Within PET-OMat-S (machine-learned potential), a 2D sheet of rhombohedral NbSTe (space group R3m, #160) (1 layer) (remark: doubtful: it includes the strain energy of another functional's geometry) is found to have an energy of formation of -0.73 eV per atom.

Within PBE+D3(BJ), a 2D sheet of orthorhombic WMoSe₃Te (space group Pmn2₁, #31) (1 layer) is found to have a hole mass (harmonic mean over directions) of 0.595 m_e.